Computed values

We ran r2SCAN+D4 on a neutral Te monovacancy (V(Te)) (site 5 of 6) in In1 Sb3 Te6 (#8) (30 atoms per supercell) and found that its density of states within about 0.4 eV of the Fermi level is 0.228 states/eV per atom.
We ran revPBE+D3 on a freestanding sheet of Ge1 S2 Sn1 Te2 and found that its density of states within about 0.4 eV of the Fermi level is 0.457 states/eV per atom.